As measured, Fe3Pt (Cu3Au (L1_2) type, ordered, Pm-3m) has a saturation moment per atom of 2.2 μB (extrapolated to 0 K, magnetization). With HSE06 hybrid DFT, we obtain for Fe3Pt in P63/mmc (remark: doubtful: the cells may be in different spin or electronic states, so their differences needn't come from the stated change) a net moment of 2.48 μB per atom.

With PBEsol+SOC, we obtain for Co3CuO in No. 221 a net moment of 0.77 μB per atom.

With MS2, we obtain for ZnCuSn2O6 in R3 a net moment of 0.10 μB per atom.

With r2SCAN meta-GGA, we obtain for a (001) slab of monoclinic wolframite-type CuWO4 (10.0 Å thick film) (remark: not the ground state) a net moment of 0.17 μB per atom.

Calculations on a (001) slab of FrVTe2 in No. 15 (11.3 Å thick film) with r2SCAN meta-GGA yield a net moment of 0.50 μB per atom.

With HSE06 hybrid DFT, we obtain for a (10-10) slab of CoPd in No. 164 (4.6 Å thick film) a net moment of 1.16 μB per atom.

With DFT-LDA, we obtain for cubic Pu3Ga (remark: not the ground state) a net moment of 3.84 μB per atom.

With GGA-PBEsol, we obtain for a (11-20) slab of Co3AgCu3 in No. 160 (3.8 Å thick film) a net moment of 0.79 μB per atom.